Computed values

Task: estimate the r2SCAN meta-GGA result for an In atom (with a share of the trapped electrons; neighbours O at 2.14, 2.20, 2.30 and 2.36 Å; nearest metal In at 2.93 Å; 2.85 Å from the defect) at interstitial H (charge -1; as a hydroxyl; nearest metals Ga at 2.5 Å, In at 2.7 Å, In at 2.9 Å, In at 2.9 Å and Zn at 3.0 Å) in InGaZnO$_4$ in the amorphous phase (remark: not checked against measurements; a learned potential made the glass; it may ionize in a larger cell; metals trap two of the electrons, and in HSE06 such forms are almost never as stable as charge +1; includes a lasting rearrangement of the glass; without the cell's charged background, about 0.2 eV higher per unit of positive charge; with the core hole its sign may differ).
Answer: initial-state In 1s binding-energy shift (relative to its element's mean in the defect-free film) 0.26 eV and initial-state In 1s binding-energy shift (relative to the same atom without the defect) 0.16 eV

Q: What does r2SCAN meta-GGA give for an In atom (bonded to 6 O; 2.67 Å from the defect) at interstitial H (charge +1; as a hydroxyl; nearest metals In at 2.6 Å, In at 2.7 Å, Zn at 2.7 Å, Zn at 2.8 Å and Zn at 3.0 Å) in amorphous In-Ga-Zn oxide (In:Ga:Zn = 2:1:2) (remark: not checked against measurements; a learned potential made the glass; without the cell's charged background, about 0.2 eV higher per unit of positive charge; with the core hole its sign may differ)?
A: The initial-state In 1s binding-energy shift (relative to its element's mean in the defect-free film) is -0.39 eV and the initial-state In 1s binding-energy shift (relative to the same atom without the defect) is 0.12 eV.

Q: What does r2SCAN meta-GGA give for an In atom (bonded to 5 O; to 6 O without the defect; 2.18 Å from the defect) at an O vacancy (charge +2; the missing O was bonded to 3 In and 1 Zn; nearest metals In at 2.1 Å, In at 2.2 Å, Zn at 2.3 Å, In at 2.7 Å and Zn at 3.2 Å) in amorphous In-Zn mixed oxide with a molar In-to-Zn ratio of 2:1 (remark: not checked against measurements; a learned potential made the glass; includes a lasting rearrangement of the glass; without the cell's charged background, about 0.2 eV higher per unit of positive charge; with the core hole its sign may differ)?
A: The initial-state In 1s binding-energy shift (relative to its element's mean in the defect-free film) is 0.03 eV and the initial-state In 1s binding-energy shift (relative to the same atom without the defect) is 0.36 eV.

Q: What does r2SCAN meta-GGA give for an In atom (neighbours O at 2.09, 2.13, 2.16, 2.17 and 2.35 Å; H at 1.90 Å; nearest metal In at 3.05 Å; 1.9 Å from the defect) at interstitial H (charge -1; as H on metal; nearest metals In at 1.9 Å, In at 2.0 Å, In at 3.2 Å, In at 3.4 Å and In at 3.5 Å) in amorphous In-Ga oxide (In:Ga = 3:1) (remark: not checked against measurements; a learned potential made the glass; usually not the lowest form at this charge; without the cell's charged background, about 0.2 eV higher per unit of positive charge; with the core hole its sign may differ)?
A: The initial-state In 1s binding-energy shift (relative to its element's mean in the defect-free film) is -0.23 eV and the initial-state In 1s binding-energy shift (relative to the same atom without the defect) is -0.33 eV.

Task: estimate the r2SCAN meta-GGA result for an In atom (with a share of the trapped electrons; neighbours O at 2.13, 2.17, 2.20 and 2.63 Å; nearest metal In at 2.92 Å; 4.36 Å from the defect) at interstitial H (charge -1; as a hydroxyl; nearest metals Ga at 2.4 Å, Zn at 2.6 Å, In at 2.8 Å, In at 2.9 Å and Ga at 3.2 Å) in amorphous InGaZnO_x (In/Ga/Zn molar ratio 1/4/1) (remark: not checked against measurements; a learned potential made the glass; metals trap two of the electrons, and in HSE06 such forms are almost never as stable as charge +1; without the cell's charged background, about 0.2 eV higher per unit of positive charge; with the core hole its sign may differ).
Answer: initial-state In 1s binding-energy shift (relative to its element's mean in the defect-free film) -0.01 eV and initial-state In 1s binding-energy shift (relative to the same atom without the defect) -0.03 eV

Task: estimate the r2SCAN meta-GGA result for an In atom (bonded to 6 O; 3.44 Å from the defect) at an O vacancy (charge +2; the missing O was bonded to 2 In and 1 Ga; nearest metals Ga at 1.9 Å, In at 2.2 Å, In at 2.2 Å, In at 3.4 Å and In at 3.8 Å) in amorphous InGaZnO_x (In/Ga/Zn molar ratio 3/1/1) (remark: not checked against measurements; a learned potential made the glass; includes a lasting rearrangement of the glass; without the cell's charged background, about 0.2 eV higher per unit of positive charge; with the core hole its sign may differ).
Answer: initial-state In 1s binding-energy shift (relative to its element's mean in the defect-free film) 0.22 eV and initial-state In 1s binding-energy shift (relative to the same atom without the defect) 0.30 eV

Q: What does r2SCAN meta-GGA give for an In atom (bonded to 5 O; 3.78 Å from the defect) at an O vacancy holding one H (charge +1; as H on metal; the missing O was bonded to 1 In, 1 Ga and 1 Zn; nearest metals Ga at 1.8 Å, In at 2.3 Å, Zn at 2.6 Å, Ga at 3.3 Å and Zn at 3.5 Å) in amorphous In-Ga-Zn oxide (In:Ga:Zn = 2:1:1) (remark: not checked against measurements; a learned potential made the glass; without the cell's charged background, about 0.2 eV higher per unit of positive charge; with the core hole its sign may differ)?
A: The initial-state In 1s binding-energy shift (relative to its element's mean in the defect-free film) is 0.46 eV and the initial-state In 1s binding-energy shift (relative to the same atom without the defect) is 0.02 eV.

Task: estimate the r2SCAN meta-GGA result for an In atom (bonded to 5 O; 2.92 Å from the defect) at an O vacancy (charge 0; the missing O was bonded to 1 In and 2 Ga; nearest metals Ga at 1.7 Å, Ga at 1.7 Å, In at 2.5 Å, In at 2.9 Å and Ga at 3.2 Å) in amorphous In-Ga mixed oxide with a molar In-to-Ga ratio of 1:1 (remark: not checked against measurements; a learned potential made the glass; with the core hole its sign may differ).
Answer: initial-state In 1s binding-energy shift (relative to its element's mean in the defect-free film) 0.24 eV and initial-state In 1s binding-energy shift (relative to the same atom without the defect) -0.03 eV

Q: What does r2SCAN meta-GGA give for an In atom (bonded to 5 O; 3.33 Å from the defect) at interstitial H (charge -1; as a hydroxyl; nearest metals In at 2.5 Å, In at 2.6 Å, Zn at 2.6 Å, Zn at 2.8 Å and In at 2.9 Å) in amorphous InGaZnO_x (In/Ga/Zn molar ratio 1/1/2) (remark: not checked against measurements; a learned potential made the glass; metals trap two of the electrons, and in HSE06 such forms are almost never as stable as charge +1; without the cell's charged background, about 0.2 eV higher per unit of positive charge; with the core hole its sign may differ)?
A: The initial-state In 1s binding-energy shift (relative to its element's mean in the defect-free film) is -0.34 eV and the initial-state In 1s binding-energy shift (relative to the same atom without the defect) is 0.00 eV.

Q: What does r2SCAN meta-GGA give for an In atom (bonded to 5 O; 3.87 Å from the defect) at an O vacancy (charge 0; the missing O was bonded to 1 Ga and 3 Zn; nearest metals Zn at 1.5 Å, Ga at 1.5 Å, Zn at 2.0 Å, Zn at 2.3 Å and Zn at 3.4 Å) in amorphous In-Ga-Zn oxide (In:Ga:Zn = 1:3:6) (remark: not checked against measurements; a learned potential made the glass; with the core hole its sign may differ)?
A: The initial-state In 1s binding-energy shift (relative to its element's mean in the defect-free film) is 0.24 eV and the initial-state In 1s binding-energy shift (relative to the same atom without the defect) is 0.03 eV.

Q: What does r2SCAN meta-GGA give for an In atom (bonded to 6 O; 3.85 Å from the defect) at interstitial H (charge -1; as H on metal; nearest metals Zn at 1.7 Å, In at 1.8 Å, Zn at 2.6 Å, Zn at 3.1 Å and Ga at 3.2 Å) in amorphous InGaZnO_x (In/Ga/Zn molar ratio 5/1/3) (remark: not checked against measurements; a learned potential made the glass; usually not the lowest form at this charge; without the cell's charged background, about 0.2 eV higher per unit of positive charge; with the core hole its sign may differ)?
A: The initial-state In 1s binding-energy shift (relative to its element's mean in the defect-free film) is -0.22 eV and the initial-state In 1s binding-energy shift (relative to the same atom without the defect) is -0.37 eV.

Q: What does r2SCAN meta-GGA give for an In atom (bonded to 6 O; 2.42 Å from the defect) at an O vacancy holding one H (charge -1; as H on metal; the missing O was bonded to 1 In and 2 Ga; nearest metals Zn at 1.7 Å, In at 1.8 Å, In at 2.3 Å, In at 2.4 Å and Ga at 3.5 Å) in amorphous InGaZnO_x (In/Ga/Zn molar ratio 4/1/1) (remark: not checked against measurements; a learned potential made the glass; metals trap two of the electrons, and in HSE06 such forms are almost never as stable as charge +1; without the cell's charged background, about 0.2 eV higher per unit of positive charge; with the core hole its sign may differ)?
A: The initial-state In 1s binding-energy shift (relative to its element's mean in the defect-free film) is 0.63 eV and the initial-state In 1s binding-energy shift (relative to the same atom without the defect) is 0.04 eV.

Q: What does r2SCAN meta-GGA give for an In atom (bonded to 5 O and 1 H; to 6 O without the defect; 1.93 Å from the defect) at an O vacancy holding two H (charge 0; as two H on metals; the missing O was bonded to 2 In, 1 Ga and 1 Zn; nearest metals Ga at 2.2 Å, Zn at 2.2 Å, In at 2.2 Å, In at 2.3 Å and In at 3.6 Å) in amorphous InGaZnO_x (In/Ga/Zn molar ratio 10/1/1) (remark: not checked against measurements; a learned potential made the glass; with the core hole its sign may differ)?
A: The initial-state In 1s binding-energy shift (relative to its element's mean in the defect-free film) is 0.47 eV and the initial-state In 1s binding-energy shift (relative to the same atom without the defect) is 0.30 eV.

Task: estimate the r2SCAN meta-GGA result for an In atom (neighbours O at 2.02, 2.16, 2.19, 2.21 and 2.25 Å; nearest metal Ga at 2.96 Å; 2.54 Å from the defect) at an O vacancy (charge +2; the missing O was bonded to 3 In and 1 Ga; nearest metals In at 2.1 Å, In at 2.5 Å, In at 2.5 Å, Ga at 2.8 Å and Ga at 3.7 Å) in amorphous InGaZnO_x (In/Ga/Zn molar ratio 3/2/1) (remark: not checked against measurements; a learned potential made the glass; without the cell's charged background, about 0.2 eV higher per unit of positive charge; with the core hole its sign may differ).
Answer: initial-state In 1s binding-energy shift (relative to its element's mean in the defect-free film) 0.21 eV and initial-state In 1s binding-energy shift (relative to the same atom without the defect) 0.19 eV

Task: estimate the r2SCAN meta-GGA result for an In atom (bonded to 5 O; 3.68 Å from the defect) at interstitial H (charge +1; as a hydroxyl; nearest metals In at 2.5 Å, In at 2.6 Å, In at 2.7 Å, In at 2.8 Å and In at 3.0 Å) in amorphous In2O3 (remark: not checked against measurements; a learned potential made the glass; without the cell's charged background, about 0.2 eV higher per unit of positive charge; with the core hole its sign may differ).
Answer: initial-state In 1s binding-energy shift (relative to its element's mean in the defect-free film) 0.24 eV and initial-state In 1s binding-energy shift (relative to the same atom without the defect) -0.17 eV

Task: estimate the r2SCAN meta-GGA result for an In atom (bonded to 6 O; 3.78 Å from the defect) at an O vacancy holding one H (charge +1; as H on metal; the missing O was bonded to 1 In, 2 Ga and 1 Zn; nearest metals Ga at 1.8 Å, In at 2.0 Å, Ga at 2.5 Å, Zn at 2.6 Å and Ga at 3.7 Å) in amorphous InGaZnO_x (In/Ga/Zn molar ratio 1/2/1) (remark: not checked against measurements; a learned potential made the glass; without the cell's charged background, about 0.2 eV higher per unit of positive charge; with the core hole its sign may differ).
Answer: initial-state In 1s binding-energy shift (relative to its element's mean in the defect-free film) 0.41 eV and initial-state In 1s binding-energy shift (relative to the same atom without the defect) 0.12 eV

Task: estimate the r2SCAN meta-GGA result for an In atom (bonded to 6 O; 3.77 Å from the defect) at an O vacancy (charge 0; the missing O was bonded to 4 In; nearest metals In at 2.0 Å, In at 2.1 Å, In at 2.3 Å, In at 2.4 Å and In at 3.5 Å) in amorphous In-Zn mixed oxide with a molar In-to-Zn ratio of 5:1 (remark: not checked against measurements; a learned potential made the glass; it may ionize in a larger cell; with the core hole its sign may differ).
Answer: initial-state In 1s binding-energy shift (relative to its element's mean in the defect-free film) 0.20 eV and initial-state In 1s binding-energy shift (relative to the same atom without the defect) -0.16 eV

Task: estimate the r2SCAN meta-GGA result for an In atom (bonded to 6 O; 2.46 Å from the defect) at an O vacancy holding one H (charge -1; as H on metal; the missing O was bonded to 2 In and 2 Zn; nearest metals Zn at 1.8 Å, Zn at 1.9 Å, In at 2.1 Å, In at 2.5 Å and Zn at 3.6 Å) in amorphous InGaZnO_x (In/Ga/Zn molar ratio 4/2/3) (remark: not checked against measurements; a learned potential made the glass; it may ionize in a larger cell; metals trap two of the electrons, and in HSE06 such forms are almost never as stable as charge +1; without the cell's charged background, about 0.2 eV higher per unit of positive charge; with the core hole its sign may differ).
Answer: initial-state In 1s binding-energy shift (relative to its element's mean in the defect-free film) 0.32 eV and initial-state In 1s binding-energy shift (relative to the same atom without the defect) 0.21 eV

Q: What does r2SCAN meta-GGA give for an In atom (bonded to 6 O; 3.77 Å from the defect) at an O vacancy holding one H (charge +1; as H on metal; the missing O was bonded to 1 In and 3 Ga; nearest metals Ga at 2.1 Å, Ga at 2.1 Å, In at 2.2 Å, Ga at 2.4 Å and Ga at 3.2 Å) in amorphous In-Ga oxide (In:Ga = 1:2) (remark: not checked against measurements; a learned potential made the glass; without the cell's charged background, about 0.2 eV higher per unit of positive charge; with the core hole its sign may differ)?
A: The initial-state In 1s binding-energy shift (relative to its element's mean in the defect-free film) is 0.05 eV and the initial-state In 1s binding-energy shift (relative to the same atom without the defect) is 0.12 eV.

Q: What does r2SCAN meta-GGA give for an In atom (bonded to 5 O; 3.78 Å from the defect) at an O vacancy (charge +2; the missing O was bonded to 3 In; nearest metals In at 2.1 Å, In at 2.2 Å, In at 2.6 Å, In at 2.7 Å and Zn at 3.6 Å) in amorphous InGaZnO_x (In/Ga/Zn molar ratio 3/1/2) (remark: not checked against measurements; a learned potential made the glass; without the cell's charged background, about 0.2 eV higher per unit of positive charge; with the core hole its sign may differ)?
A: The initial-state In 1s binding-energy shift (relative to its element's mean in the defect-free film) is -0.17 eV and the initial-state In 1s binding-energy shift (relative to the same atom without the defect) is 0.04 eV.

Task: estimate the r2SCAN meta-GGA result for an In atom (bonded to 5 O; 2.07 Å from the defect) at an O vacancy (charge +2; the missing O was bonded to 4 In; nearest metals In at 2.1 Å, In at 2.3 Å, In at 2.6 Å, In at 2.7 Å and Zn at 3.0 Å) in amorphous In-Zn oxide (In:Zn = 1:1) (remark: not checked against measurements; a learned potential made the glass; includes a lasting rearrangement of the glass; without the cell's charged background, about 0.2 eV higher per unit of positive charge; with the core hole its sign may differ).
Answer: initial-state In 1s binding-energy shift (relative to its element's mean in the defect-free film) 0.77 eV and initial-state In 1s binding-energy shift (relative to the same atom without the defect) 0.11 eV

Q: What does r2SCAN meta-GGA give for an In atom (bonded to 5 O; 3.58 Å from the defect) at interstitial H (charge -1; as H on metal; nearest metals Zn at 1.7 Å, In at 1.8 Å, Ga at 2.8 Å, In at 3.2 Å and Zn at 3.2 Å) in amorphous InGaZnO_x (In/Ga/Zn molar ratio 1/3/2) (remark: not checked against measurements; a learned potential made the glass; the structure isn't a minimum in HSE06; usually not the lowest form at this charge; without the cell's charged background, about 0.2 eV higher per unit of positive charge; with the core hole its sign may differ)?
A: The initial-state In 1s binding-energy shift (relative to its element's mean in the defect-free film) is -0.72 eV and the initial-state In 1s binding-energy shift (relative to the same atom without the defect) is -0.15 eV.